First-principles data

| compound | symmetry | method | result |
|---|---|---|---|
| V5Si2As | #140 | r²SCAN | net magnetic moment 0.00 μB/atom |
| InZnAu2 | #11 | r²SCAN | states at Fermi level with spin-orbit coupling 0.34 per eV per atom |
| Pd2RhZr3 | #65 | r²SCAN | reflectance (450 nm) 37 %; reflectance (550 nm) 50 %; reflectance (633 nm) 61 %; reflectance (650 nm) 62 % |
| Ca2AlVO6 | C2/m | r²SCAN | distance to the next valence band 0.16 eV |
| Au4Pd7Ca | #2 | r²SCAN | states at the Fermi level per eV per atom of its element (Ca 3d) 0.062; states at the Fermi level per eV per atom of its element (Pd 4d) 0.42; states at the Fermi level per eV per atom of its element (Au 5d) 0.095 |
| MgAg2GeS4 | #82 | r²SCAN | electron density of states mass 0.23 m_e; effective density of conduction states at 300 K 2.8e+18 per cm³; distance to the next conduction band 1.33 eV; hole mass 2.0 m_e; hole density of states mass 4.7 m_e; effective density of valence states at 300 K 2.5e+20 per cm³ |
| Ga2SrS4 | #70 | r²SCAN | mean Bader charge (Sr) 1.59 e; mean Bader charge (Ga) 1.32 e; mean Bader charge (S) -1.06 e |
| CoPtZnAl | F-43m | r²SCAN | largest spin moment within a sphere 1.45 μB |
| Cr2Mo4Ge3C3 | #15 | r²SCAN | nearest neighbours (Cr–C) 2.06 Å; nearest neighbours (Mo–C) 2.10 Å; nearest neighbours (Cr–Ge) 2.60 Å |
| AuCs2O2 | #139 | r2SCAN+rVV10 | theoretical band gap 0.05 eV |
| Ti5V(PO4)6 | P1 | HSE | sizes of the largest moments within atomic spheres (V) 1.51 μB; sizes of the largest moments within atomic spheres (Ti) 0.98 μB |
| C17H14N2O2 | #2 | r2SCAN+rVV10 shifted to the HSE06 gap | refractive index at long wavelengths 1.81; electronic permittivity 3.27; refractive index at 589 nm 1.87; birefringence at long wavelengths 0.281; birefringence at 589 nm 0.312; Abbe number 17 |
| La2OSe2 | P21/c | r2SCAN shifted to the HSE06 gap | onset of direct absorption at 1 per μm 3.04 eV; theoretical onset above band gap 0.07 eV; onset of direct absorption at 10 per μm 3.58 eV; direct absorption at 589 nm 0.00 per μm; efficiency of an ideal solar cell 0.5 μm thick by direct absorption 4.0 % |
| MnMoTeO6 | P21212 | r2SCAN+U+rVV10 | mean Bader charge (Mn) 1.59 e; mean Bader charge (Mo) 2.75 e; mean Bader charge (Te) 2.47 e; mean Bader charge (O) -1.14 e |
| AuMnO3 | #11 | r2SCAN+U | distance to the next valence band of its spin 0.07 eV |
| CuLi5S3 | #15 | r²SCAN | mean electron effective mass 0.40 m_e |